formula	symmetry	case	theory	remark	result
Ni₄Pd₃	R3m, #160	(112̄0)-oriented surface, 5.2 Å slab	DFT-r2SCAN	-	average nearest-neighbor distance 2.450 angstrom; vertical distance between the film's topmost and bottommost nuclei 4.202 angstrom; minimum interatomic distance 2.336 angstrom
AuY₂P₂O	C2/m, #12	(110)-oriented surface, 7.7 Å slab	DFT-r2SCAN	-	average nearest-neighbor distance 2.250 angstrom; vertical distance between the film's topmost and bottommost nuclei 6.495 angstrom; minimum interatomic distance 2.075 angstrom
Zn₃Cd₃Se₂Te₄	P3m1, #156	Ga-on-Cd substitution (site 1 of 3), 1 in every 12 substituted	MACE-MPA-0 (machine-learned potential)	-	substitutional energy 0.24 eV
Cu15In4	P4/mmm	Pb substituting for In (site 1 of 2), 25% Pb	DFT-PBEsol	-	DOS near EF (about ±0.4 eV) 0.319 states/eV per atom
Tl₂PdNaF₆	I4/mmm, #139	-	DFT-r2SCAN	-	DOS near EF (about ±0.2 eV) 0.507 states/eV per atom
Ti2PS2	R-3m	sheet, 3 layers	rVV10	-	cleavage energy Ecl 0.50 J/m2
BaMgGa3	I-4m2	neutral Ba-on-Mg antisite, 25-atom cell	DFT-r2SCAN	-	mean radial shift ⟨Δr⟩ of the defect's first neighbours (negative if inward) 0.298 angstrom; largest displacement of a host atom 0.307 angstrom
ZnAgZr₄	P4/mmm, #123	(110)-oriented surface, 6.9 Å slab	HISS+SOC	-	workfunction 4.08 eV
AlNiPdHf	P6̄m2, #187	-	DFT-r2SCAN	-	DOS near EF (about ±0.4 eV) 0.514 states/eV per atom
NiCoMn₂	I4̄m2, #119	(100)-oriented surface, 5.2 Å slab	DFT-r2SCAN	-	DOS near EF (about ±0.2 eV) 0.552 states/eV per atom; spin polarization around the Fermi energy -35.89 %; largest local magnetic moment (spin contribution) 4.159 Bohr magnetons
Al₂CuNi₃	P4/mmm, #123	-	DFT-HSE06	-	DOS near EF (about ±0.2 eV) 0.385 states/eV per atom
Ni₃Co₅	Cmmm, #65	-	DFT-r2SCAN	-	net magnetization 1.41 μB per atom
MoPAs	C2/m	(110) surface, 8.9 Å film	DFT-PBEsol	-	γ_surf 1.49 J/m2
CdK₂GeSe₄	I4̄2m, #121	-	r²SCAN+D3(BJ)-ATM	-	ΔEf -0.97 eV per atom
AlCu₉NiRu	P3m1, #156	neutral Cu vacancy (next to 8 Cu), 36-atom supercell, referenced to the pure elements	optB88-vdW	doubtful: it includes the strain energy of another functional's geometry	E_f 0.47 eV
Ga₂CdGeN₄	I4̄2m, #121	-	DFT-PBEsol	-	C33 225.9 GPa; C44 125.6 GPa; max. Γ phonon freq. (computed cell) 707.7 cm⁻¹; νH 0.285; polycrystalline longitudinal sound velocity 6.688 km/s; vt (polycrystal) 3.669 km/s